| Compound | System | Method | Bond order (Mayer) of the longer extra rhodium–hydrogen bond joining the two reactants | net Hirshfeld charge on the first reactant moiety [e] | Spin density summed over the first reactant's atoms |
|---|---|---|---|---|---|
| post-reaction complex of the abstraction RhCl(PF₃)₂ + SiH₃ → Rh(PF₃)₂ + SiH₃Cl in the gas phase | doublet spin state | ωB97X-D3(BJ) | 0.22 | -0.12 | 0.85 |